We ran ωB97M(2) with measured sublimation enthalpies on the reaction MoBr4(g) + CH3OH(g) → Mo(s) + CO(g) + 4 HBr(g) (remark: the same calculation in ωB97M-V missed its lab check) and found that its enthalpy change of the reaction at 298 K is 1.13 eV.
We ran ωB97M(2) with measured sublimation enthalpies and rev-vdW-DF2's formation energy of the solid on the reaction 3 Ir(acac)(CO)2(g) + 10 SiH2I2(g) → Ir3Si5(s) + 3 CH3C(O)CHCCH2(g) + 5 SiI4(g) + 3/2 CO2(g) + 9/2 CO(g) + 10 H2(g) + 3/2 H2O(g) (acac: acetylacetonate) (remark: the same calculation in ωB97M-V missed its lab check) and found that its enthalpy change of the reaction at 298 K is 2.74 eV.
When the reaction Nb(CH3O)5(g) + 2 SiH3N(CH3)2(g) → NbSi2(s) + 2 CH3NCH2(g) + 5 CO(g) + 23/2 H2(g) is calculated with ωB97M(2) with measured sublimation enthalpies and rev-vdW-DF2's formation energy of the solid (remark: the same calculation in ωB97M-V missed its lab check), the enthalpy change of the reaction at 298 K is 8.61 eV.
We ran CCSD(T) with measured sublimation enthalpies and rev-vdW-DF2's formation energy of the solid on the reaction IrH(PF3)4(g) + 1/2 Si2Cl6(g) + H2(g) → IrSi(s) + 4 PF3(g) + 3 HCl(g) and found that its enthalpy change of the reaction at 298 K is 3.27 eV.
When the reaction IrCl(CO)3(g) + 2 Al(CH3)3(g) → IrAl(s) + Al(CH3)2Cl(g) + 3 CO(g) + 4 CH3(g) is calculated with CCSD(T) with measured sublimation enthalpies and rev-vdW-DF2's formation energy of the solid, the enthalpy change of the reaction at 298 K is 4.98 eV.
When the reaction RuCp2(g) + 10 O2(g) → Ru(s) + 10 CO2(g) + 5 H2(g) is calculated with ωB97M(2) with measured sublimation enthalpies (remark: the same calculation in ωB97M-V missed its lab check), the enthalpy change of the reaction at 298 K is -42.01 eV.
We ran ωB97M-V with measured sublimation enthalpies and rev-vdW-DF2's formation energy of the solid on the reaction Mo(N(CH3)2)4(g) + 8 SiHCl3(g) → MoSi2(s) + 6 SiCl4(g) + 4 CH3NCH2(g) + 6 H2(g) (remark: this method missed its lab check) and found that its enthalpy change of the reaction at 298 K is 0.46 eV.
When the reaction 14 Al(CH3)2Cl(g) + TiI4(g) → Al3Ti(s) + 7 Al(CH3)Cl2(g) + 4 AlI(g) + 21 CH3(g) is calculated with ωB97M(2) with measured sublimation enthalpies and rev-vdW-DF2's formation energy of the solid (remark: the same calculation in ωB97M-V missed its lab check), the enthalpy change of the reaction at 298 K is 42.71 eV.
When the reaction WOCl4(g) + 4 SiH3CH3(g) → WSi2(s) + 2 SiCl2(g) + CO(g) + 15/2 H2(g) + 3 CH3(g) is calculated with ωB97M(2) with measured sublimation enthalpies and rev-vdW-DF2's formation energy of the solid (remark: the same calculation in ωB97M-V missed its lab check), the enthalpy change of the reaction at 298 K is 8.01 eV.
When the reaction Rh(hfac)(CO)2(g) + Zn(C2H5)2(g) → Rh(s) + Zn(C2H5)(hfac)(g) + 1/2 C2H4(g) + 1/2 C2H6(g) + 2 CO(g) (hfac: hexafluoroacetylacetonate) is calculated with ωB97M-V with measured sublimation enthalpies (remark: this method missed its lab check), the enthalpy change of the reaction at 298 K is -0.80 eV.
When the reaction Ir(acac)3(g) + 15/2 H2(g) → Ir(s) + 6 CO(g) + 9 CH4(g) (acac: acetylacetonate) is calculated with ωB97M(2) with measured sublimation enthalpies (remark: the same calculation in ωB97M-V missed its lab check), the enthalpy change of the reaction at 298 K is -2.47 eV.
We ran CCSD(T) with measured sublimation enthalpies and rev-vdW-DF2's formation energy of the solid on the reaction 2 Ni(CH2CHCH2)Cp(g) + 1/2 Si2Cl6(g) + 7/2 H2(g) → Ni2Si(s) + 2 CpH(g) + 2 CH3CHCH2(g) + 3 HCl(g) and found that its enthalpy change of the reaction at 298 K is -0.58 eV.
We ran ωB97M-V with measured sublimation enthalpies and rev-vdW-DF2's formation energy of the solid on the reaction Co(acac)2(g) + 2 SiH3CH3(g) → CoSi2(s) + 2 C2H4(g) + 2 C2H2(g) + 4 CO(g) + 7 H2(g) (acac: acetylacetonate) (remark: this method missed its lab check) and found that its enthalpy change of the reaction at 298 K is 9.02 eV.
We ran CCSD(T) with measured sublimation enthalpies and rev-vdW-DF2's formation energy of the solid on the reaction Ni(CH2CHCH2)Cp(g) + 2 SiH4(g) → NiSi2(s) + CpH(g) + CH3CHCH2(g) + 3 H2(g) and found that its enthalpy change of the reaction at 298 K is -2.11 eV.
When the reaction 1/2 [NiCl2]2(g) + 3/2 SiH4(g) → NiSi(s) + 1/2 SiCl4(g) + 3 H2(g) is calculated with ωB97M(2) with measured sublimation enthalpies and rev-vdW-DF2's formation energy of the solid (remark: the same calculation in ωB97M-V missed its lab check), the enthalpy change of the reaction at 298 K is -3.14 eV.
We ran ωB97M-V with measured sublimation enthalpies and rev-vdW-DF2's formation energy of the solid on the reaction 3 RhCp(CO)2(g) + 8 SiH2I2(g) → Rh3Si4(s) + 3 CpH(g) + 4 SiI4(g) + 6 CO(g) + 13/2 H2(g) (remark: this method missed its lab check) and found that its enthalpy change of the reaction at 298 K is -4.44 eV.
We ran CCSD(T) with measured sublimation enthalpies and rev-vdW-DF2's formation energy of the solid on the reaction Ru(CO)5(g) + 6 Al(CH3)3(g) → RuAl6(s) + 5 CO(g) + 18 CH3(g) and found that its enthalpy change of the reaction at 298 K is 30.05 eV.
When the reaction TiF4(g) + 5/2 [AlI3]2(g) + 7/2 H2(g) → TiAl(s) + 4 AlFI2(g) + 7 HI(g) is calculated with CCSD(T) with measured sublimation enthalpies and rev-vdW-DF2's formation energy of the solid, the enthalpy change of the reaction at 298 K is 8.39 eV.
We ran ωB97M(2) with measured sublimation enthalpies and rev-vdW-DF2's formation energy of the solid on the reaction Rh(acac)(CO)2(g) + Al(CH3)3(g) → RhAl(s) + CH3CCC(CH3)O(g) + C2H2(g) + 3 CO(g) + 4 H2(g) (acac: acetylacetonate) (remark: the same calculation in ωB97M-V missed its lab check) and found that its enthalpy change of the reaction at 298 K is 4.84 eV.
When the deposition of TiSi2(s) from TiF4(g) and 12 SiH2Cl2(g), releasing 8 SiHCl3(g), 2 SiF2(g) and 8 H2(g) is calculated with ωB97M-V with measured sublimation enthalpies and rev-vdW-DF2's formation energy of the solid (remark: this method missed its lab check), the enthalpy change of the reaction at 298 K is 0.14 eV.
When the reaction Ru(acac)3(g) + SiH3N(CH3)2(g) → RuSi(s) + 6/5 CH2CCCCH2(g) + CH3NCH2(g) + 3 CH3CHO(g) + 3 CO(g) + 41/10 H2(g) (acac: acetylacetonate) is calculated with ωB97M-V with measured sublimation enthalpies and rev-vdW-DF2's formation energy of the solid (remark: this method missed its lab check), the enthalpy change of the reaction at 298 K is 8.13 eV.
We ran ωB97M(2) with measured sublimation enthalpies and rev-vdW-DF2's formation energy of the solid on the reaction 6 Al(C2H5)3(g) + 1/2 [ScBr3]2(g) → Al3Sc(s) + 3 Al(C2H5)2Br(g) + 6 C2H4(g) + 6 C2H6(g) (remark: the same calculation in ωB97M-V missed its lab check) and found that its enthalpy change of the reaction at 298 K is 0.63 eV.